DFT results

NbIr$_3$ in Pm$\bar{3}$m by HSE06 -> electronic DOS in a window of about ±0.4 eV centered on the Fermi energy 0.262 states/eV per atom
MoAlN2 in P3m1, C substituting for N (next to 3 Al and 1 Mo), 5.56% C by MS-B86bl (remark: doubtful: the cells may differ in a second way, such as a distortion that only some of them made, so their differences needn't come from the stated change) -> electronic DOS in a window of about ±0.4 eV centered on the Fermi energy 0.316 states/eV per atom
Y8As4P3S in R-3m by r2SCAN+SOC -> electronic DOS in a window of about ±0.4 eV centered on the Fermi energy 0.161 states/eV per atom
Ru$_2$FeAl in P4/mmm, substitutional mercury impurity at the aluminum site (Hg$_\text{Al}$), 1 in 8 by GGA-PBEsol -> electronic DOS in a window of about ±0.4 eV centered on the Fermi energy 0.783 states/eV per atom, spin polarisation of the electronic states near the Fermi level -1.04 %, net magnetic moment of the simulation cell (spin only) 23.3 Bohr magnetons, largest local spin magnetic moment μ$_{spin}$ 2.598 Bohr magnetons
LaAuZnAs$_2$ in P3m1 by MS-B86bl -> electronic DOS in a window of about ±0.4 eV centered on the Fermi energy 0.108 states/eV per atom
HfZr4NbN6 in P3m1 by HSE06 -> electronic DOS in a window of about ±0.4 eV centered on the Fermi energy 0.280 states/eV per atom
Ca2PtNiN (calcium platinum nickel nitride) in P4/mmm, No. 123, neutral Ca-site vacancy, calculated in a cell of 30 atoms by GGA-PBEsol -> electronic DOS in a window of about ±0.4 eV centered on the Fermi energy 0.412 states/eV per atom
BaCa$_2$LaCu in P4/mmm, neutral native lanthanum interstitial (La$_\text{i}$), 30-atom cell by HSE06 -> electronic DOS in a window of about ±0.4 eV centered on the Fermi energy 0.961 states/eV per atom
Ti$_6$CoSe$_2$ in P31m, neutral cobalt antisite on the titanium site (Co$_\text{Ti}$) (12-fold site), 27-atom cell by HSE06 -> electronic DOS in a window of about ±0.4 eV centered on the Fermi energy 0.492 states/eV per atom
α-Sn in Fd-3m by MS0 -> electronic DOS in a window of about ±0.4 eV centered on the Fermi energy 0.085 states/eV per atom
TiRu$_4$Ge$_3$ in Pmmm by r²SCAN -> electronic DOS in a window of about ±0.4 eV centered on the Fermi energy 0.196 states/eV per atom, Hill-averaged shear modulus G$_H$ 88.66 GPa, aggregate Young's modulus Y (VRH) 236.6 GPa, ν$_H$ 0.334, longitudinal wave velocity of the polycrystalline aggregate 5.942 km/s, shear sound speed (polycrystalline) 2.964 km/s
Mg2ScZn in F-43m by GGA-PBEsol -> electronic DOS in a window of about ±0.4 eV centered on the Fermi energy 0.429 states/eV per atom
ordered W$_{0.8}$Mo$_{0.2}$C in P$\bar{6}$m2, substitutional oxygen impurity at the carbon site (O$_\text{C}$) (site 1 of 3), 20% O by r²SCAN -> electronic DOS in a window of about ±0.4 eV centered on the Fermi energy 0.168 states/eV per atom
La2Pd4AuSb3 in P-4m2, neutral Sb interstitial, 30-atom cell by HSE06 -> electronic DOS in a window of about ±0.4 eV centered on the Fermi energy 0.331 states/eV per atom
Ti$_4$BN$_2$ in Cmcm, neutral titanium vacancy (V$_\text{Ti}$) (next to 3 N), 42-atom cell by r²SCAN -> electronic DOS in a window of about ±0.4 eV centered on the Fermi energy 0.474 states/eV per atom
SrRuCuO$_5$ in C2/c by HSE06 -> electronic DOS in a window of about ±0.4 eV centered on the Fermi energy 0.422 states/eV per atom
ordered Ge$_{0.125}$Si$_{0.875}$ in R$\bar{3}$m, substitutional nitrogen impurity at the germanium site (N$_\text{Ge}$), under +0.8% of biaxial strain in the (0001) plane ({111} on the underlying cubic axes), 1 in 4 by HSE12 -> electronic DOS in a window of about ±0.4 eV centered on the Fermi energy 0.329 states/eV per atom
VCuZn$_6$ in P4/mmm, neutral zinc antisite on the vanadium site (Zn$_\text{V}$), 32-atom cell by GGA-PBEsol -> electronic DOS in a window of about ±0.4 eV centered on the Fermi energy 0.401 states/eV per atom, spin polarisation of the electronic states near the Fermi level 10.10 %, net magnetic moment of the simulation cell (spin only) 2.594 Bohr magnetons, largest local spin magnetic moment μ$_{spin}$ 1.089 Bohr magnetons
Mo$_3$VS$_6$Se$_2$ in P$\bar{6}$m2, substitutional chlorine impurity at the sulfur site (Cl$_\text{S}$) (site 2 of 3), 1 in 18 by optPBE-vdW -> electronic DOS in a window of about ±0.4 eV centered on the Fermi energy 0.358 states/eV per atom, spin polarisation of the electronic states near the Fermi level -9.85 %, net magnetic moment of the simulation cell (spin only) 2.582 Bohr magnetons, largest local spin magnetic moment μ$_{spin}$ 0.862 Bohr magnetons
Cr$_2$AgS$_4$ in I4$_1$/amd by r²SCAN -> electronic DOS in a window of about ±0.4 eV centered on the Fermi energy 0.382 states/eV per atom, spin polarisation of the electronic states near the Fermi level 61.39 %, largest local spin magnetic moment μ$_{spin}$ 2.845 Bohr magnetons
PtNi$_2$Cu$_3$Al$_6$ in Fmm2, substitutional iron impurity at the aluminum site (Fe$_\text{Al}$) (next to 6 Al, 2 Cu, 4 Ni and 2 Pt), 1 in 12 by HSE06 -> electronic DOS in a window of about ±0.4 eV centered on the Fermi energy 0.212 states/eV per atom, spin polarisation of the electronic states near the Fermi level -7.69 %, net magnetic moment of the simulation cell (spin only) 3.782 Bohr magnetons, largest local spin magnetic moment μ$_{spin}$ 3.408 Bohr magnetons
YScAgIn in F-43m by HSEsol -> electronic DOS in a window of about ±0.4 eV centered on the Fermi energy 0.531 states/eV per atom
TiRhAs in Pnma by optB88-vdW (remark: doubtful: the average over energy may be far from the value at the Fermi level itself, and can even change the other way) -> electronic DOS in a window of about ±0.4 eV centered on the Fermi energy 0.493 states/eV per atom
IrCo$_2$Cu$_2$Al$_5$ in C2/m, substitutional gallium impurity at the aluminum site (Ga$_\text{Al}$) (next to 3 Al, 3 Co, 3 Cu and 2 Ir), 1 in 15 by LDA -> electronic DOS in a window of about ±0.4 eV centered on the Fermi energy 0.470 states/eV per atom
Cu$_2$Cr$_3$AsS$_8$ in R$\bar{3}$m, neutral chromium vacancy (V$_\text{Cr}$), 28-atom cell by GGA-PBEsol -> electronic DOS in a window of about ±0.4 eV centered on the Fermi energy 0.507 states/eV per atom, spin polarisation of the electronic states near the Fermi level 39.61 %, net magnetic moment of the simulation cell (spin only) 9.658 Bohr magnetons, largest local spin magnetic moment μ$_{spin}$ 2.388 Bohr magnetons
Nb$_2$Ni in C2/m by optPBE-vdW -> electronic DOS in a window of about ±0.4 eV centered on the Fermi energy 0.901 states/eV per atom
Y3Ir2RhZn3 in P-62m, Pd substituting for Ir, 25% Pd by LDA -> electronic DOS in a window of about ±0.4 eV centered on the Fermi energy 0.534 states/eV per atom
Be$_2$Hf in P6/mmm, neutral hafnium vacancy (V$_\text{Hf}$), 36-atom cell by GAM -> electronic DOS in a window of about ±0.4 eV centered on the Fermi energy 0.531 states/eV per atom
RuPt$_2$ in I4/mmm, neutral hydrogen interstitial (H$_\text{i}$), 27-atom cell by r²SCAN -> electronic DOS in a window of about ±0.4 eV centered on the Fermi energy 1.258 states/eV per atom
Mg$_3$IrGa$_3$Ge$_2$ in P31m, substitutional antimony impurity at the germanium site (Sb$_\text{Ge}$), 1 in 6 by vdW-DF-cx -> electronic DOS in a window of about ±0.4 eV centered on the Fermi energy 0.310 states/eV per atom
Sn$_2$GeSe$_4$ in C2/m by optPBE-vdW -> electronic DOS in a window of about ±0.4 eV centered on the Fermi energy 0.396 states/eV per atom
Ta2RuCo5 in Cmmm by OFR2 -> electronic DOS in a window of about ±0.4 eV centered on the Fermi energy 1.036 states/eV per atom